DFT results

| Compound | Symmetry | System | Theory | Result |
|---|---|---|---|---|
| PbSiO3 | Pnma | substitutional Al on the Si site (AlSi) | r2SCAN, against HSE06's band edges | defect's donor level, below the conduction-band bottom 4.55 eV; defect's acceptor level, above the valence-band top 1.27 eV; defect's deepest level, from the nearer band edge 1.27 eV |
| Sc2NCl2 | R-3m | - | rev-vdW-DF2 | depth of a free layer's highest filled level below the vacuum's 4.64 eV; step in the vacuum level across a free layer 0.00 eV; calculated excess of a free layer's band gap over the crystal's 0.00 eV; net moment of a free layer 0 μB per nm²; exfoliation energy 16.2 meV/Å² |